First-principles data

- (SF6)(F2) (space group R-3, No. 148), (12-32) facet: r2SCAN+rVV10 surface energy γ 0.09 J/m²
- BaMg2Sb2 (space group P-3m1, No. 164): r2SCAN+rVV10 ΔEf -0.96 eV/atom
- BaZnS2(01-12) surface (space group P3_121, No. 152): r2SCAN (remark: perhaps lowered by a distortion) surface energy γ 0.59 J/m²
- AgCu2TaTe4 (space group P-42m, No. 111): r2SCAN+rVV10 atomic volume 27.7 Å³/atom
- MgBe2Te3 (space group Cmc2_1, No. 36): HSE06 theoretical lowest direct bandgap 3.35 eV, bandgap calculated with spin–orbit coupling (SOC) 2.84 eV, calculated density 4.59 g/cm^3, decomposition energy (negative if stable) 34 meV per atom
- Rb2MgZn2Si2H10 (space group P-1): DD-RSH-CAM with spin-orbit coupling theoretical band gap 4.22 eV
- Th7Zr3O20 (space group P-1, No. 2): r2SCAN ΔEf -4.01 eV/atom
- Pd4B(100) surface (space group C2/c, No. 15): RPBE ΔE_O (RPBE) 1.60 eV, E_ads of CO (RPBE) -1.30 eV, ΔE_O* − ΔE_CO* from RPBE 2.90 eV
- CuGaAl2Si2O10 (space group Pca2_1, No. 29): r2SCAN compression modulus 155 GPa
- IrPt3Si2 (space group P-4m2, No. 115): PBEsol net spin moment 0.00 μ_B/atom
- Ra2RhH6 (space group Fm-3m), (111) surface: r2SCAN surface energy γ 0.41 J/m²
- Sc8Hf6N9 (space group R3m, No. 160): r2SCAN compression modulus 168 GPa